DFT results

Task: estimate the SevenNet-l3i5 (machine-learned potential) result for Ti₅In₄Al (space group P4/mmm, tetragonal).
Answer: volume per atom 18.4 Å³ per atom

Q: What does DFT-LDA give for CuAuAgIn2Sn (space group Pmm2)?
A: The volume per atom is 20.4 Å³ per atom.